DFT results

PBEsol predicts that Ta2NbCN2 in Amm2, No. 38 (remark: without LO-TO splitting) has an ω_max(Γ) of 767 cm-1.